hydroxylated (101) surface of α-cristobalite SiO2, 4.9 OH nm⁻², all single silanols, reaction O-Zr(C5H5)(NMe2)2* + H → O-Zr(C5H5)(NMe2)* + HNMe2 (ligand's removal by a hydrogen atom; following O-H* + ZrCp(NMe2)3 → O-Zr(C5H5)(NMe2)2* + HNMe2; the grafted Zr is bonded to one O of the surface), lateral cell area of 1.63 nm²; rev-vdW-DF2//r²SCAN+rVV10 (remark: not checked against measurements; the surface has already gained unpaired spins); E_a from the adsorbed state 0.12 eV
β-Si3N4(0001) with respective NH2 and NH surface densities of 6.0 and 6.0 nm⁻², reaction N-H* + SiMe3(NHSiMe3) → N-SiMe2(NHSiMe3)* + CH4 (first ligand exchange), lateral cell size 1.50 nm²; HSE06-D3(BJ)//r²SCAN+rVV10 with a ωB97M-V cluster correction (remark: r2SCAN+rVV10 missed its lab check on barriers); activation energy E_a measured from the adsorbed state 2.39 eV; energy of the transition state with respect to the infinitely separated reactants 1.71 eV; transition-state energy relative to the adsorbed products 3.33 eV; overall energy barrier including desorption (largest rise from any state to a subsequent one) 2.39 eV
clean monoclinic HfO2(-111) surface, ligand transfer O* + MoF6 → O-MoF5* + F*, which hands F to a top Hf atom (originally bonded to 6 O), A = 1.31 nm² per surface cell; rev-vdW-DF2//r²SCAN+rVV10 (remark: not checked against measurements; a higher saddle may lie on the way); E_a from the adsorbed state 0.17 eV; E_TS relative to the separated reactants -2.05 eV; E_b,rev 0.45 eV
Si(001)-2×1 with H background coverage around the reaction site and one P surface atom at the nearest like site not bonded to that site, reaction SiH2Cl2(g) → SiH2Cl* + Cl* (dissociative adsorption) at the two atoms of one dimer (bare Si and bare Si), bare P (no H), cell area 2.36 nm²; HSE06-D3(BJ)//r²SCAN+rVV10 (remark: r2SCAN+rVV10 missed its lab check on barriers); E_a from the adsorbed state 0.03 eV; TS energy vs. separated reactants -0.52 eV; energy barrier of the reverse step 2.06 eV; effective energy barrier (largest climb from any state to any later state on the path) 0.03 eV
adsorbate-free Cu(111), etch step HBr(g) → Br (on 3 Cu) + H (on 3 Cu) (HBr breaking its H-Br bond), A = 0.88 nm² per surface cell; RPBE//r²SCAN+rVV10 (remark: not checked against measurements; the saddle covers only part of the step); ΔE‡ from an intermediate 0.13 eV; E_TS relative to the separated reactants -0.80 eV; E_b,rev 0.12 eV; overall activation barrier (maximum energy increase from any state to a subsequent one) 0.18 eV
a-Si2N2O surface with 1.7 NH2 nm⁻², 3.4 OH nm⁻² and 3.4 NH nm⁻², reaction N-H* + HfCp(NMe2)3 → N-Hf(C5H5)(NMe2)2* + HNMe2 (HfCp(NMe2)3 = (cyclopentadienyl)tris(dimethylamido)hafnium), slab cell with a surface area of 1.18 nm²; HSE06-D3(BJ)//r²SCAN+rVV10 (remark: r2SCAN+rVV10 missed its lab check on barriers; a lower path may exist; its edge-sharing tetrahedra may be unusually reactive; one patch of a glass that a learned potential made; the slab has a lower form); activation barrier relative to the adsorbed state 0.65 eV; apparent activation energy relative to the separated reactants -0.41 eV
bare TiN(100) surface, reaction IiPr → C9H15N2* + H* (by C-H scission, with the H going to the surface's N; IiPr = 1,3-diisopropylimidazol-2-ylidene), slab cell with a surface area of 1.16 nm²; r²SCAN+rVV10 (remark: this method missed its lab check on barriers; crowded by its periodic images); activation barrier relative to the adsorbed state 1.11 eV; apparent activation energy relative to the separated reactants -0.67 eV
chlorine-passivated Si0.5Ge0.5(100)-(2×1) surface with a single Cl on every dimer atom, reaction Ge2H6 → GeH2(GeH3)* + H*, slab cell with a surface area of 1.22 nm²; HSE06-D3(BJ)//r²SCAN+rVV10 (remark: r2SCAN+rVV10 missed its lab check on barriers; a lower, reacted state exists; one random arrangement of the alloy); activation barrier relative to the adsorbed state 1.64 eV
mono-H-terminated Si(100)-(2×1) (one H bonded to each dimer atom), etch step (*Si)2Si(OH)2 + HF(g) → (*Si)SiF(OH)2 + *SiH (HF breaking the Si-Si back bond; once the site has reacted with 1 H2O), A = 1.18 nm² per surface cell; r²SCAN+rVV10 (remark: this method missed its lab check on barriers); E_a from the adsorbed state 1.47 eV; E_TS relative to the separated reactants 1.01 eV; E_b,rev 2.33 eV
α-AlF3(01-12), six-coordinated site, ligand transfer F* + BCl3 → Cl* + BFCl2, which hands Cl to a top Al atom (originally bonded to 6 F; already with 2 Cl in place of as many F), A = 1.92 nm² per surface cell; r²SCAN+rVV10 (remark: this method missed its lab check on barriers; a higher saddle may lie on the way; the barrier may be largely the molecule's release from another site); E_a from the adsorbed state 2.83 eV; E_TS relative to the separated reactants 1.72 eV; E_TS − E_products(ads) 0.12 eV
stepped 4H-SiC(0001) surface with bilayer steps, H-terminated except at the reaction site, reaction SiHCl(g) → SiHCl* (addition to dangling bonds; the Si atom bridges the two sites) at two neighbouring atoms of a step's edge (bare C and bare C), lateral cell area of 2.62 nm²; r²SCAN+rVV10 (remark: this method missed its lab check on barriers; a spin crossing wasn't calculated); E_a from the adsorbed state 0.07 eV; TS energy vs. separated reactants -3.25 eV; energy barrier of the reverse step 0.27 eV
bare Pt(111), reaction Cl* + SiMe3* → SiMe3Cl (ligand's removal by a reducing agent's fragment; following SiMe3Cl → SiMe3* + Cl*; the grafted Si is bonded to one Pt of the surface), 1.07 nm² cell; r²SCAN+rVV10 (remark: not checked against measurements; its electronic state is in doubt); activation energy 1.50 eV; barrier for the back reaction of the adsorbed products 0.81 eV